{"compound": "reaction TiCpCl3* → TiCl3* + (Cp)* on Si/Ti-terminated Ti5Si3(0001)", "method": "optB88-vdW//rev-vdW-DF2", "remark": "this method puts whole depositions too far uphill; the program warned about an electronic state", "reaction energy (each species adsorbed separately) [eV]": -1.69}
{"compound": "the reaction HCOOH* → CHOH* + O* on Ir(111) precovered with 1.9 (Cp) per nm²", "system": "1.61 nm² cell", "method": "rev-vdW-DF2", "remark": "not checked against measurements; the layer has a lower arrangement that the search missed", "reaction energy (each species adsorbed separately) [eV]": 0.16}
{"compound": "CH3CCH3_ads → CH3CCH2_ads + H_ads on aluminum-terminated Ni2Al3(10-11)", "method": "optB88-vdW//rev-vdW-DF2", "remark": "not checked against measurements", "reaction energy (each species adsorbed separately) [eV]": 0.06}
{"compound": "surface step RhO(acac)* → RhO* + acac* on the Rh(100) surface", "system": "acac: acetylacetonate", "method": "rev-vdW-DF2", "remark": "this method puts whole depositions too far uphill", "reaction energy (each species adsorbed separately) [eV]": 0.32}
{"compound": "decomposition of adsorbed Al(CH3)2 to adsorbed Al(CH3) and adsorbed CH3 on Al/Ru-terminated RuAl(110)", "method": "rev-vdW-DF2", "remark": "this method puts whole depositions too far uphill", "reaction energy (each species adsorbed separately) [eV]": -0.22}
{"compound": "CH3OH* → CH3O* + H* step on the (001) face of Al/Cu-terminated η2-CuAl, indexed with b < c < a", "method": "RPBE//rev-vdW-DF2", "remark": "not checked against measurements", "reaction energy (each species adsorbed separately) [eV]": -0.72}
{"compound": "the reaction O2* → 2 O* on Ru(10-15) precovered with 2.2 tmm per nm²", "system": "1.35 nm² cell, tmm: trimethylenemethane", "method": "optB88-vdW//rev-vdW-DF2", "remark": "not checked against measurements; the layer rearranges into a lower form than its reference; an adsorbed state may be short-lived; it may split as it lands; the search may have missed a lower arrangement of the layer", "reaction energy (each species adsorbed separately) [eV]": -3.54}
{"compound": "the reaction SiCl2CH2CHCH2* → SiClCH2CHCH2* + Cl* on Co/Si-terminated CoSi2(110)", "method": "optB88-vdW//rev-vdW-DF2", "remark": "not checked against measurements; the surface itself rearranges", "reaction energy (each species adsorbed separately) [eV]": 0.10}